First-principles data

hexagonal Ge2Sb2Te5 [P-3m1], +2% [11-20] uniaxial strain, lateral dimensions fixed
functional: optB88-vdW
conduction-band effective mass: 0.12 m_0

Cd3S2Te [P3m1]
functional: Stillinger-Weber (force field)
volume: 27.6 Å3/atom

ordered Sn0.5Si0.5O2 [P2], +0.75% uniaxial deformation along [010]
functional: HSE06@PBE
calculated bandgap: 4.54 eV

ordered Hg0.5Zn0.5S [Cm], +3% uniaxial deformation along [010]
functional: MACE-MPA-0+D3(BJ) (machine-learned potential)
volume: 22.7 Å3/atom

Ti7Ru3Al4 [P4mm]
functional: PBE
E_f: -0.49 eV per atom

MnFe2 [C2/m], -2.25% uniaxial strain along [100]
functional: PBEsol
remark: doubtful
density of states within about 0.4 eV of the Fermi energy: 1.195 states/eV per atom
maximum local spin moment: 1.304 μ_B
elastic strain energy: 6.678 meV atom⁻¹
σ_uniaxial (tensile > 0): -8.976 GPa

In2GaP3 [I-4m2], (001) biaxial strain, ε = -2%
functional: PBEsol
elastic strain energy: 6.345 meV atom⁻¹
average in-plane normal stress (+ tensile, − compressive): -2.167 GPa

ordered Hf0.5Ti0.5WSi4 [Amm2], constrained to the HfZr2TiSi8 lattice
functional: PBEsol
average nearest-neighbor distance: 2.542 Å
mean distance between the tungsten site and the 10 closest atoms: 2.724 Å